Computed values

According to DFT (LDA), a (10-11)-oriented surface of V4Cr intermetallic (R-3m) (3.4-Å-thick slab) has an E_vac − EF of 3.94 eV.